DFT results

| Compound | Symmetry | Case | Theory | Result |
|---|---|---|---|---|
| LaPd2Au | R-3m | - | r2SCAN | DOS near EF (about ±0.2 eV) 0.392 states/eV per atom; Fermi velocity averaged over the Fermi surface 6.681 10⁵ m/s; direction-averaged Drude plasma frequency 4.915 eV; Drude plasma frequency for light polarized in the basal plane 5.505 eV; Drude ħω_p (c-axis component) 3.445 eV; orientationally averaged ρλ figure of merit 14.90 10⁻¹⁶ Ω m² |
| Zr4NiCu | I422 | - | HSE06 | DOS near EF (about ±0.2 eV) 0.700 states/eV per atom |
| Zr3ZnGa3Ge2 | P-62m | - | LDA | DOS near EF (about ±0.2 eV) 0.571 states/eV per atom |
| Au3SF2 | Immm | +2.4% uniaxial strain along [100], other dimensions held | r2SCAN+D3(BJ)-ATM | DOS near EF (about ±0.2 eV) 0.223 states/eV per atom; total energy per atom referenced to zero strain 3.419 meV/atom; longitudinal stress in uniaxial tension (+) or compression (−) 2.725 GPa |
| ZrHf2TaN4 | P2/m | - | PBEsol | DOS near EF (about ±0.2 eV) 0.343 states/eV per atom; GH 170.7 GPa; VRH Young's modulus 429.7 GPa; ν (Hill average) 0.258; polycrystalline longitudinal sound velocity 6.434 km s⁻¹; transverse acoustic velocity vT in polycrystalline form 3.672 km s⁻¹ |
| BaPdAlSi2 | I4mm | - | PBEsol | DOS near EF (about ±0.2 eV) 0.323 states/eV per atom; GH 45.04 GPa; VRH Young's modulus 114.2 GPa; C11 143.9 GPa; C12 37.52 GPa; C13 59.88 GPa |
| Heusler TaCo2Ga | - | - | LDA | DOS near EF (about ±0.2 eV) 0.838 states/eV per atom; Fermi velocity averaged over the Fermi surface 2.205 10⁵ m/s; spin polarization near the Fermi level -9.76 %; maximum spin magnetic moment on a single atom 0.754 Bohr magnetons |
| Heusler FeCo2Ga | - | - | LDA | DOS near EF (about ±0.2 eV) 0.500 states/eV per atom; Fermi velocity averaged over the Fermi surface 3.818 10⁵ m/s; spin polarization near the Fermi level -10.38 %; maximum spin magnetic moment on a single atom 2.584 Bohr magnetons |
| Ta4Cr3 | P6/mmm | +2.4% strain applied along the [0001] axis | BEEF-vdW | DOS near EF (about ±0.2 eV) 0.827 states/eV per atom; total energy per atom referenced to zero strain 8.503 meV/atom; longitudinal stress in uniaxial tension (+) or compression (−) 7.305 GPa |
| BaAuGaSn2 | I4mm | - | PBEsol | DOS near EF (about ±0.2 eV) 0.333 states/eV per atom; GH 26.70 GPa; VRH Young's modulus 69.92 GPa; C11 82.21 GPa; C12 49.60 GPa; C13 49.40 GPa |
| ZrZnSn2 | P4/mmm | at the lattice parameters of ZrZnAl2 | r2SCAN+SOC | DOS near EF (about ±0.2 eV) 0.419 states/eV per atom; Fermi velocity averaged over the Fermi surface 7.391 10⁵ m/s |
| HfNbSi2As2 | P4mm | - | r2SCAN | DOS near EF (about ±0.2 eV) 0.250 states/eV per atom; direction-averaged Drude plasma frequency 3.701 eV; Drude plasma frequency for light polarized in the basal plane 4.288 eV; Drude ħω_p (c-axis component) 2.079 eV; orientationally averaged ρλ figure of merit 21.76 10⁻¹⁶ Ω m²; in-plane ρ0 × λ (⊥ c) 16.43 10⁻¹⁶ Ω m² |